First-principles data

| compound | method | remark | result |
|---|---|---|---|
| the gas-phase oxygen transfer Ir(CH2CHCH2)(CO)3 + N2O → IrO(CH2CHCH2)(CO)3 + N2 | r2SCAN-D4//ωB97X-D3(BJ) | the same calculation in ωB97M-V missed its lab check on transition metals' reaction enthalpies; a species has a lower, rearranged form | enthalpy change of the reaction at 298 K 18.6 kJ mol⁻¹ |
| reaction GaF₃(g) + SiHCl₃(g) → Ga(SiCl₃)F₂(g) + HF(g) | ωB97M-V//ωB97X-D3(BJ) | not checked against measurements | enthalpy change of the reaction at 298 K 47.8 kJ mol⁻¹; Gibbs free energy of reaction at 100 °C and 1 bar 51.6 kJ mol⁻¹; Gibbs free energy of reaction at 200 °C and 1 bar 53.5 kJ mol⁻¹; Gibbs free energy of reaction at 300 °C and 1 bar 55.4 kJ mol⁻¹; Gibbs free energy of reaction at 400 °C and 1 bar 57.3 kJ mol⁻¹ |
| gas-phase silylation ScCp2Cl + Si2H6 → Sc(SiH3)Cp2 + SiH3Cl | r2SCAN-D4//ωB97X-D3(BJ) | not checked against measurements | enthalpy change of the reaction at 298 K 115.3 kJ mol⁻¹ |
| homogeneous gas-phase protolytic reaction between GeHF₃ and HF producing GeF₄ and H₂ | r2SCAN-D4//ωB97X-D3(BJ) | - | enthalpy change of the reaction at 298 K -42.8 kJ mol⁻¹ |
| the gas-phase protolysis BCl2I + HI → BClI2 + HCl | ωB97M-V//ωB97X-D3(BJ) | - | enthalpy change of the reaction at 298 K 29.2 kJ mol⁻¹; Gibbs free energy of reaction at 100 °C and 1 bar 29.4 kJ mol⁻¹; Gibbs free energy of reaction at 200 °C and 1 bar 29.6 kJ mol⁻¹; Gibbs free energy of reaction at 300 °C and 1 bar 29.7 kJ mol⁻¹; Gibbs free energy of reaction at 400 °C and 1 bar 29.9 kJ mol⁻¹ |
| gas-phase ligand exchange between MoCl₅ and Al(N(CH₃)₂)3 to form Mo(N(CH₃)₂)Cl₄ and Al(N(CH₃)₂)2Cl | r2SCAN-D4//ωB97X-D3(BJ) | not checked against measurements | enthalpy change of the reaction at 298 K -120.0 kJ mol⁻¹ |
| Ta(CH₃)₃Cl₂ + Zn(C₂H₅)₂ → Ta(C₂H₅)(CH₃)₂Cl₂ + Zn(C₂H₅)(CH₃) (gas-phase ligand exchange) | PBE0-D3(BJ)//ωB97X-D3(BJ) | not checked against measurements | enthalpy change of the reaction at 298 K -12.9 kJ mol⁻¹ |
| bimolecular oxidative-addition reaction between NiCl₂(g) and GeH₄(g) producing NiH(GeH₃)Cl₂(g) | ωB97M-V//ωB97X-D3(BJ) | this method missed its lab check on transition metals' reaction enthalpies; spin-contaminated; a species has a lower, rearranged form | enthalpy change of the reaction at 298 K 160.8 kJ mol⁻¹; Gibbs free energy of reaction at 100 °C and 1 bar 203.8 kJ mol⁻¹; Gibbs free energy of reaction at 200 °C and 1 bar 215.6 kJ mol⁻¹; Gibbs free energy of reaction at 300 °C and 1 bar 227.1 kJ mol⁻¹; Gibbs free energy of reaction at 400 °C and 1 bar 238.4 kJ mol⁻¹ |